Computed values

Ag₂SiTe₃ (Imm2); r2SCAN (remark: metallic, and in good metals electrons carry most of the heat; the lattice part leaves out scattering by electrons, so may be too high); lowest optical phonon at the zone centre (negative if imaginary): 22.85 cm⁻¹; mean lattice thermal conductivity at 300 K: 1.056 W/(m K); mean lattice thermal conductivity at 300 K with a single isotope of each element: 1.068 W/(m K)
MoPt2-type WPt₂, -1.5% uniaxial strain along [100]; PET-OMAD-S (machine-learned potential) (remark: without LO-TO splitting); highest zone-center phonon: 187 cm⁻¹
NbB₄ (Immm); r2SCAN (remark: without LO-TO splitting); highest zone-center phonon: 813 cm⁻¹
ScHf₄Ti (Amm2), +1.2% biaxial strain in the (100) plane; HSE06; volume: 22.4 Å³ per atom
ordered K₀.₅Na₀.₅SnBi (P4mm); PBEsol (remark: without LO-TO splitting); highest zone-center phonon: 128 cm⁻¹
ordered AlAs₀.₂Sb₀.₈ (Imm2), at 2 GPa; vdW-DF2; volume: 29.9 Å³ per atom
CaZn7S5Se3 (P3m1); PBEsol (remark: without LO-TO splitting); highest zone-center phonon: 337 cm⁻¹
KLiZnO₂ (P3m1); DD-r²SCANH; calculated smallest direct gap: 4.727 eV
InAu₂AsSe₄ (P1); PBEsol (remark: without LO-TO splitting); highest zone-center phonon: 234 cm⁻¹
PtCu3 (Cmmm), on the lattice of PtPd3; OFR2; calculated band gap: 0.00 eV; vs expt.: unstrained PtCu3 (disordered fcc (A1), Fm-3m): band gap = 0 eV (metallic, no gap)
tetragonal perovskite SrRuO₃ (I4/mcm), -1% uniaxial strain along [001]; r2SCAN; lowest optical phonon at the zone centre (negative if imaginary): -108.3 cm⁻¹
Y3PtZn2 (P4/mmm); MACE-MPA-0 (machine-learned potential); elastic constant C44: 36.63 GPa; Poisson's ratio (Hill average): 0.293; longitudinal speed of sound in a polycrystal: 3.884 km/s; transverse speed of sound in a polycrystal: 2.101 km/s; elastic Debye temperature: 247.9 K